DFT results

When Cu₂Se₃ (space group Fdd2) is calculated with r2SCAN+rVV10, the net moment is 0.00 μB per atom.
We ran DFT-r2SCAN on Hf2SiAsTe2 (space group P-4m2) and found that its net moment is 0.00 μB per atom.
When Nd₃Ga₅O₁₂ (space group Ia3̄d) is calculated with DFT-r2SCAN (remark: 4f moments left out), the net moment is 0.00 μB per atom.
When Ir₂Pt₄InSn (space group P4/mmm) is calculated with DFT-r2SCAN, the net moment is 0.00 μB per atom.
When Zn₂MnS₃ (space group Imm2) is calculated with DFT-r2SCAN, the net moment is 0.00 μB per atom.
When Ti₃NbC₄ (space group I4/mmm) is calculated with DFT-r2SCAN, the net moment is 0.00 μB per atom.
When AuVO₃ (space group Fmmm) is calculated with DFT-r2SCAN, the net moment is 0.00 μB per atom.
When Cs₆Ni₃As₂P₄ (space group Cmcm) is calculated with DFT-r2SCAN, the net moment is 0.00 μB per atom.